Simulation summary

Formula	Functional	Remark	Mo-O distance to the leaving ligand in the reactant [Å]	Total Wiberg-Mayer bond order to the leaving ligand	Relaxed force constant of the bond that breaks [N/m]	Bader charge on the leaving ligand in the reactant [e]	Electronic dissociation energy to unrelaxed fragments [kJ/mol]
gas-phase reaction MoO3 → MoO2 + O	PBE0-D3(BJ)	-	1.690	1.75	792	-0.84	566
the gas-phase reaction Mo(OtBu)5 → Mo(OtBu)4 + OtBu	PBE0-D3(BJ)	-	1.931	0.79	284	-0.56	385
gas-phase reaction Mo(OtBu)6 → Mo(OtBu)5 + OtBu	PBE0-D3(BJ)	-	1.894	0.84	269	-0.50	351
gas-phase reaction Mo(OMe)4 → Mo(OMe)3 + OMe	PBE0-D3(BJ)	a ground state's spin is unsure	1.856	0.97	379	-0.53	415
the gas-phase reaction MoO2 → MoO + O	PBE0-D3(BJ)	-	1.682	1.94	772	-0.86	608
gas-phase reaction MoF5(OEt) → MoF5 + OEt	PBE0-D3(BJ)	-	1.793	1.17	497	-0.28	385
gas-phase reaction MoO2Cl2(OH2) → MoO2Cl2 + H2O	PBE0-D3(BJ)	-	2.439	0.16	31	0.03	65
gas-phase reaction MoCl3(OH)2 → MoCl3(OH) + OH	PBE0-D3(BJ)	-	1.833	1.07	388	-0.43	407